First-principles data

monoclinic Ti12Al4C9 in C2/m, monoclinic
functional: DFT-r2SCAN
shear modulus of elasticity: 140 GPa
Young's modulus: 336 GPa